{"compound": "the gas-phase ion-pair formation e⁻ + [AlF3]2 → AlF3⁺ + AlF3⁻ + e⁻", "method": "CCSD(T)//ωB97X-D3(BJ)", "remark": "not checked against measurements", "reaction threshold energy from thermochemistry at 0 K [eV]": 15.78}
{"compound": "surface reaction TaBr5* + H* → TaBr4* + HBr* on the Al-terminated Al3Ta(110) surface", "method": "harmonic transition-state theory on optB88-vdW//rev-vdW-DF2", "remark": "the same calculation in rev-vdW-DF2 missed its lab check on barriers; close to its periodic image, so may depend on the cell's size; probably too high; only an estimate, as no saddle converged", "base-10 logarithm of the per-site forward rate constant in s⁻¹ at 200 °C and unit coverages": 10.0, "base-10 logarithm of the per-site forward rate constant in s⁻¹ at 300 °C and unit coverages": 10.9, "base-10 logarithm of the per-site forward rate constant in s⁻¹ at 400 °C and unit coverages": 11.5, "log10 of the reverse rate coefficient in s⁻¹ per surface site at 300 °C, for unit coverages of the reacting species": 11.8}
{"compound": "Cu", "space_group": "No. 225", "system": "P_{i} defect", "method": "LAK + defect scattering theory", "remark": "a host atom left its site as it relaxed", "residual resistivity per atomic percent in the dilute limit [μΩ cm per at.%]": 9.81}
{"compound": "a free-standing (100) film of 6 cation layers cut from β (C2/m) Ga2O3", "system": "indexed on a 12.2 × 3.0 × 5.8 Å cell, at +2% biaxial strain, bare", "method": "r²SCAN+rVV10", "remark": "not checked against measurements", "in-plane stress σ along the 3.10 Å cell vector (bulk reference at the same strain, + tensile, − compressive) [GPa]": 5.25, "bulk in-plane stress normal to the 3.10 Å cell axis at the film's strain (negative if compressive) [GPa]": 4.30, "absolute value of the bulk shear stress τ_xy at the film's strain (x along the 3.10 Å lattice vector, z along the film normal) [GPa]": 0.00, "surface stress along the 3.10 Å cell edge (tensile positive) [N/m]": 3.62, "surface stress f_⊥ (perpendicular to the 3.10 Å cell edge, positive for tension) [N/m]": 2.24, "magnitude of the surface stress f_xy (x along the 3.10 Å cell edge) [N/m]": 0.00}
{"compound": "a-SiO2 (4.1 OH/nm²)", "system": "(ethylcyclopentadienyl)(pyrrolyl)ruthenium adsorbed on a full inhibitor layer of bis(dimethylamino)dimethylsilane (bound by SiMe2(NMe2)2 + H* → SiC4H12N* + C2H7N; 2.1 per nm²), less one molecule per cell,, surface cell area 1.45 nm²", "method": "r²SCAN+rVV10", "remark": "one patch of a glass that a learned potential made; the reference layer relaxed to a lower form; the slab has a lower form", "d_min(N_molecule–H_surface) [Å]": 1.73, "z-position of the precursor Ru relative to the top heavy atom of the undisturbed layer [Å]": 0.0, "net Bader charge of the adsorbed molecule [e]": 0.06}
{"compound": "GaN(0001), with three Cl for every four top Ga atoms", "system": "one impact of a neutral 25 eV Ne atom, incident along the normal, on a line that passes 1.42 Å from Cl 1.8 Å above the top and 0.16 Å from Ga 0.1 Å below the top, slab at 0 K, depths below the host's highest atom, negative above it", "method": "r²SCAN molecular dynamics", "remark": "one trajectory, not a mean", "depth of the impinging particle after 28.7 fs of simulation time [Å]": -1.03, "depth of the impinging particle after 33.6 fs of simulation time [Å]": -0.72, "depth of the impinging particle after 44.5 fs of simulation time [Å]": -0.73, "depth of the impinging particle after 68.6 fs of simulation time [Å]": -1.93, "depth of the impinging particle after 91.6 fs of simulation time [Å]": -3.67, "depth of the impinging particle after 105.5 fs of simulation time [Å]": -4.93}
{"compound": "a-Ta2O5 (4.7 OH/nm²)", "system": "reaction HfCp2Me2 → Hf(C5H5)2Me* + Me* (HfCp2Me2 = bis(cyclopentadienyl)dimethylhafnium), surface cell area 1.27 nm²", "method": "optB88-vdW//r²SCAN+rVV10", "remark": "not checked against measurements; one patch of a glass that a learned potential made; the slab has a lower form", "reaction energy with the products still adsorbed, referenced to the separated reactants [eV]": -1.65}
{"compound": "one Ne atom on free-standing monolayer 1H-MoS2 with one Mo vacancy", "method": "rev-vdW-DF2 on r²SCAN+rVV10 geometries", "remark": "r2SCAN+rVV10 missed its lab check on the few such cases measured", "adsorption energy at the physisorption minimum (negative for binding) [eV]": -0.035, "energy at the minimum within the aperture relative to the separated gas and sheet [eV]": 1.78}